First-principles data

r2SCAN+D3(BJ) predicts that Hf3S2SeTe3 [Cm] has a density of states within about 0.2 eV of the Fermi level of 0.091 states/eV per atom.